First-principles data

Nb8Sn2Ge [C2/m, #12] / r²SCAN / V_zz(Sn): 1.73 ×10²¹ V/m² / EFG asymmetry parameter η at the Sn site: 0.40 / V_zz(Ge): -5.43 ×10²¹ V/m² / EFG asymmetry parameter η at the Ge site: 0.39 / magnitude of the Ge quadrupole coupling constant: 25.7 MHz / highest-frequency Ge NQR line: 4.23 MHz
Sr3Ni2Cu2P4 [P-3m1, #164] / r²SCAN / magnitude of the Cu quadrupole coupling constant: 61.0 MHz / highest-frequency Cu NQR line: 30.5 MHz
NaNiUS3 [Cmcm, #63] / r²SCAN / ρλ along the worst axis: 911 ×10⁻¹⁶ Ω m² / spin polarization of the current: 100 %
cubic Laves phase UIr2 / r²SCAN / g(E_F): 1.34 per eV per atom